Computed values

Q: What does r2SCAN meta-GGA give for cubic Ba2BiTaO6 in Fm-3m (under an applied pressure of 10 GPa)?
A: The harmonic mean of the directional hole effective masses is 0.344 m_0.

Q: What does SCAN+rVV10 give for orthorhombic Ga2AlSb2P in Imm2?
A: The harmonic mean of the directional hole effective masses is 0.138 m_0.

Q: What does rVV10 give for rhombohedral BiInS3 in R3m (fixed BiInSe3 cell) (remark: doubtful)?
A: The harmonic mean of the directional hole effective masses is 1.060 m_0.

Task: estimate the r2SCAN+D3(BJ) result for AgS2TaO7 in Cmcm (-1.6% biaxial strain in the (100) plane).
Answer: harmonic mean of the directional hole effective masses 3.265 m_0

Q: What does DFT (PBEsol) give for monoclinic La2YIn3S6 in C2/m (under biaxial strain of +0.75% in the (010) plane)?
A: The harmonic mean of the directional hole effective masses is 0.330 m_0, the energy difference ΔE with respect to the unstrained lattice is 0.726 meV atom⁻¹ and the mean in-plane stress (negative in compression) is 0.634 GPa.

Task: estimate the r2SCAN meta-GGA result for SrMg3SiN4 in Cm (remark: doubtful).
Answer: harmonic mean of the directional hole effective masses 1.206 m_0

Task: estimate the rVV10 result for monoclinic C8H8Br4 in P21/c ((001) biaxial strain, ε∥ = +2.25%, ε⊥ = 0).
Answer: harmonic mean of the directional hole effective masses 1.581 m_0, energy difference ΔE with respect to the unstrained lattice 1.240 meV atom⁻¹ and mean in-plane stress (negative in compression) 0.654 GPa

Task: estimate the DFT (PBEsol) result for rhombohedral CaLa2ZrO6 in R-3.
Answer: harmonic mean of the directional hole effective masses 1.948 m_0 and median of the optical transition energies 7.984 eV

Q: What does r2SCAN+rVV10 give for orthorhombic AlGaS2Te in Pmm2 (under +3% shear between [100] and [001])?
A: The harmonic mean of the directional hole effective masses is 1.974 m_0.

Task: estimate the rVV10 result for monoclinic XeC2O4F2 in C2/m (remark: doubtful).
Answer: harmonic mean of the directional hole effective masses 4.949 m_0

Q: What does GFN1-xTB (tight binding) give for brookite TiO2 in Pbca?
A: The harmonic mean of the directional hole effective masses is 3.035 m_0.
In the lab, TiO2 (anatase, I41/amd) shows a hole mass of 0.8 m_e.

Q: What does HSE06 hybrid DFT give for tetragonal CaGa2S4 in I4/m (remark: doubtful)?
A: The harmonic mean of the directional hole effective masses is 0.807 m_0.